First-principles data

| Formula | Space group | Theory | Mean atomic volume [Å³ per atom] |
|---|---|---|---|
| silicon monotelluride | R3m | optB88-vdW | 26 |